Computed values

Compound; Symmetry; System; Method; Magnetization M [μB/atom]
CoAuAg2; #25; spins ferromagnetic; DFT-PBE; 0.42